Calculated properties

Crystal	Case	Theory	Remark	C 1s binding energy shift vs. C bound to 3 H and N in HfCp(NMe2)3 vapor [eV]
α-cristobalite SiO2(101) with 4.9 Q³ silanols/nm²	C atom (in C7H12HfNO; bonded to 3 H and N; one of 2 alike) of the adsorbed product of the step O-Hf(C5H5)(NMe2)2* + H2O → O-Hf(C5H5)(NMe2)(OH)* + HNMe2 (earlier: HfCp(NMe2)3 binds at O-H and loses NMe2 as HNMe2), adsorption density 0.61 nm⁻²	HSE06 ΔSCF on r²SCAN+rVV10 geometries	not checked against measurements; the product may have lower forms	0.27